Relaxed structures from a DFT study of the reaction Al(CH3)2Cl* → Al(CH3)2* + Cl* on Al-terminated γ-TiAl(110) precovered with 4.4 N(CH3)2 per nm²

They can include metastable forms and reference structures, such as a clean host or a free molecule. Learned potentials proposed many of the starting structures, and made any amorphous part.

A slab (Al48C12H36N6Ti36), relaxed in rev-vdW-DF2 with the first 48 atoms held:
138
Lattice="12.1905 0 0 -4.0635 11.2331 0 0 0 27.5" pbc="T T F"
Al 0 1.404 6
Al 4.064 1.404 6
Al 8.127 1.404 6
Al 0 4.212 6
Al 4.064 4.212 6
Al 8.127 4.212 6
Al 0 7.021 6
Al 4.064 7.021 6
Al 8.127 7.021 6
Al 0 9.829 6
Al 4.064 9.829 6
Al 8.127 9.829 6
Ti 2.032 0 7.404
Ti 6.095 0 7.404
Ti 10.159 0 7.404
Ti 2.032 2.808 7.404
Ti 6.095 2.808 7.404
Ti 10.159 2.808 7.404
Ti -2.032 5.617 7.404
Ti 2.032 5.617 7.404
Ti 6.095 5.617 7.404
Ti -2.032 8.425 7.404
Ti 2.032 8.425 7.404
Ti 6.095 8.425 7.404
Al 0 1.404 8.808
Al 4.064 1.404 8.808
Al 8.127 1.404 8.808
Al 0 4.212 8.808
Al 4.064 4.212 8.808
Al 8.127 4.212 8.808
Al 0 7.021 8.808
Al 4.064 7.021 8.808
Al 8.127 7.021 8.808
Al 0 9.829 8.808
Al 4.064 9.829 8.808
Al 8.127 9.829 8.808
Ti 2.032 0 10.212
Ti 6.095 0 10.212
Ti 10.159 0 10.212
Ti 2.032 2.808 10.212
Ti 6.095 2.808 10.212
Ti 10.159 2.808 10.212
Ti -2.032 5.617 10.212
Ti 2.032 5.617 10.212
Ti 6.095 5.617 10.212
Ti -2.032 8.425 10.212
Ti 2.032 8.425 10.212
Ti 6.095 8.425 10.212
Al 0.03 1.382 11.623
Al 4.043 1.394 11.622
Al 0.008 4.212 11.581
Al 4.048 4.247 11.619
Al 8.136 4.159 11.636
Al -0.019 7.042 11.604
Al 4.077 7.022 11.635
Al 8.134 7.015 11.631
Al 0.001 9.824 11.614
Al 8.118 9.833 11.614
Al 8.121 1.424 11.658
Al 4.07 9.85 11.672
Ti 1.957 5.644 12.917
Ti 2.056 2.821 13.041
Ti 5.92 2.814 13.013
Ti 10.322 2.77 12.999
Ti 6.197 5.6 12.995
Ti 10.155 5.566 13.02
Ti -2.06 8.427 13.003
Ti -2.036 11.225 13.04
Ti 6.064 0.018 13.066
Ti 10.151 0.02 13.076
Ti 2.071 8.447 13.052
Ti 6.113 8.436 13.069
Al 0.044 4.239 14.296
Al -0.036 7.033 14.307
Al -0.004 9.78 14.305
Al 8.109 9.859 14.306
Al 8.114 1.419 14.43
Al 8.12 4.193 14.393
Al 4.005 4.251 14.447
Al 4.058 7.018 14.426
Al 8.129 7.013 14.645
Al 3.922 1.368 14.701
Al 4.068 9.845 14.689
Al 0.362 1.439 14.811
N 8.148 2.835 15.856
N 3.909 5.651 15.911
H 10.256 2.773 16.036
H 1.789 5.56 16.07
H 6.053 2.841 16.224
H 6.002 5.699 16.313
N 4.054 1.205 16.538
H -2.008 6.015 16.504
N 8.394 7.125 16.476
N 4.131 9.874 16.544
H 1.071 10.634 16.546
N 0.356 1.457 16.662
C 9.375 2.892 16.677
C 2.666 5.676 16.719
H 5.835 11.111 16.654
C 6.997 2.849 16.784
H 6.699 8.331 16.801
H 2.418 8.687 16.828
H -3.317 10.623 16.798
H 3.006 2.976 16.915
H 0.041 3.531 16.929
C 5.048 5.729 16.856
C 4.684 0.121 17.247
H 9.442 3.855 17.209
C 9.561 6.633 17.172
H 2.574 6.623 17.27
C 5.112 10.604 17.314
C 0.567 0.261 17.45
H 7.026 1.958 17.434
H 9.373 2.083 17.424
C 3.604 2.224 17.449
H 7.041 3.745 17.427
H 5 6.668 17.431
C 7.551 7.907 17.355
C 3.216 9.172 17.413
C 0.176 2.607 17.52
H 2.672 4.858 17.458
H -1.994 7.465 17.549
H 5.009 4.89 17.571
H 8.109 8.742 17.825
H 5.502 0.481 17.908
H -0.097 10.807 17.897
H 8.694 0.135 17.964
H 4.45 2.736 17.961
H 3.735 8.394 18.015
H 5.678 9.936 17.995
H 11.888 0.03 18.101
H 1.451 0.353 18.113
H 9.281 6.02 18.056
H 2.739 9.856 18.143
H -0.709 2.498 18.182
H 1.045 2.768 18.187
H 7.15 7.291 18.189
H 2.97 1.802 18.255
